Calculated properties

* LiBa3Zr5Ta3O21 [Cmc21]: DFT-r2SCAN total magnetic moment per atom 0.00 Bohr magnetons per atom
* AuRh2Th [P4/mmm]: DFT-r2SCAN total magnetic moment per atom 0.00 Bohr magnetons per atom
* IrW5Ta6 [C2/m]: DFT-r2SCAN total magnetic moment per atom 0.00 Bohr magnetons per atom
* Rh2Se3 [Pbcn]: DFT-r2SCAN total magnetic moment per atom 0.00 Bohr magnetons per atom